Simulation summary

We ran TASK on interstitial H near the interface of amorphous Al2O3 on β-Ga2O3(-201) (d = 1.1 Å from interface 2 into a-Al₂O₃, bonding: 1 O (q = +1), 1 Ga (q = -1)) (remark: one site in one model; the same calculation in HSE06 missed its lab check) and found that its transition level above valence band of β-Ga2O3 (+1/-1) is 3.21 eV.